Task: estimate the r2SCAN+rVV10 result for monoclinic TiPoI8 [C2].
Answer: calculated band gap 1.34 eV

Q: What does r2SCAN+rVV10 give for monoclinic PbSn2S13 [Cm]?
A: The volume is 24.8 Å³/atom.

Task: estimate the r2SCAN meta-GGA result for tetragonal Ba2PdUO6 [I4/m].
Answer: electronic permittivity by r2SCAN 5.83

Task: estimate the r2SCAN meta-GGA result for hexagonal BaCaPb [P-62m].
Answer: formation energy -0.74 eV/atom

Task: estimate the r2SCAN with spin-orbit coupling result for CdZnBe2Te4 [I-42m].
Answer: spin splitting at the valence edge in r2SCAN 0.000 meV, Rashba coefficient of the valence edge in r2SCAN 0.04 eV Å, spin splitting at the conduction edge in r2SCAN 3 meV, Rashba coefficient of the conduction edge in r2SCAN 0.18 eV Å and share of the conduction edge's spins on one axis in r2SCAN 50 %

Q: What does r2SCAN meta-GGA give for tetragonal Cs2NiF4 [I4/mmm]?
A: The magnetic moment is 0.00 μB/atom.

Q: What does r2SCAN meta-GGA give for monoclinic MgBe2Nb2S6 [Pm]?
A: The density is 3.78 g/cm³, the energy above competing phases is 18 meV/atom and the cohesive energy is 4.97 eV/atom.

Task: estimate the r2SCAN+D4 result for As2O3 [P4122].
Answer: magnetic moment 0.00 μB/atom

Task: estimate the HSE06 hybrid DFT result for Na2CO3 [P63/mmc].
Answer: calculated least direct gap 5.13 eV

Q: What does r2SCAN+rVV10 give for BiPdO2I [Cmcm]?
A: The volume is 20.1 Å³/atom.

Q: What does QSGW with the vertex give for rhombohedral Na2SiB3 [R-3m]?
A: The band gap by QSGW with the vertex is 1.80 eV and the least direct gap by QSGW with the vertex is 1.98 eV.

Task: estimate the r2SCAN meta-GGA result for tetragonal TmIrH2 [P4/mmm].
Answer: formation energy -0.63 eV/atom